DFT results

crystal & symmetry & case & method & remark & formation energy per atom [eV/atom] \\
\hline
1:2 ordered perovskite Ba3MgTa2O9 & - & - & r²SCAN & - & -3.3 \\
Ni1 Si1 V6 & No. 200 & - & r²SCAN & doubtful: it includes the strain energy of another functional's geometry & -0.3 \\
Mg3Ag4Al & I4/mmm & - & SG4 & - & -0.2 \\
Ge3Si7 & Cm & - & r²SCAN & - & 0.0 \\
B1 Hf1 Zr1 & No. 11 & P21/m configuration, 54% heteroatomic pairs & PET-OMAD-S (machine-learned potential) & - & -0.5 \\
Cu3 Mg2 S6 Zn1 & No. 10 & - & GGA-PBEsol & - & -0.6 \\
Bi2 I1 O4 Yb1 & No. 123 & - & MACE-MPA-0 (machine-learned potential) & - & -1.8 \\
ordered Si0.5Sn0.5 & No. 194 & - & r²SCAN & - & 0.5 \\
Ca1 Mo2 O8 Sr1 & No. 82 & - & r²SCAN & - & -2.8 \\
As1 P2 Sb1 Si2 Zn2 & No. 1 & - & PET-MAD-S 1.6 (machine-learned potential) & - & -0.2 \\
Ag3 Sr1 & No. 62 & - & LDA & - & -0.2 \\
Ta1 Ti2 W6 & No. 12 & - & GGA-PBEsol & - & -0.1 \\